[r2SCAN] VW3 [Fm-3m, #225]: compression modulus = 292 GPa
[r2SCAN] AlCr4 [I4/mmm, #139]: compression modulus = 111 GPa
[r2SCAN+U] BiMn16O48Si15 [P1, #1]: compression modulus = 90 GPa
[r2SCAN] AsO3Sc [P21/m, #11]: compression modulus = 22 GPa
[r2SCAN] CeMnSn [C2/m, #12]: compression modulus = 73 GPa
[PBEsol] Ag2LaSi2 [I4/mmm, #139]: compression modulus = 106 GPa
[r2SCAN] Ca2Ga9Rh3 [C2/c, #15]: compression modulus = 107 GPa
[r2SCAN+rVV10] tetragonal CsAuI3 perovskite [I4/mmm]: compression modulus = 16 GPa
[r2SCAN] Pd7Ta [C2/m, #12]: compression modulus = 201 GPa
[r2SCAN] TcTi3Zn2 [P4/mmm, #123]: compression modulus = 143 GPa
[r2SCAN] Ag3C6KMnN6 [P312, #149]: compression modulus = 27 GPa
[r2SCAN+rVV10] Cs3ISb [C2/m, #12]: compression modulus = 11 GPa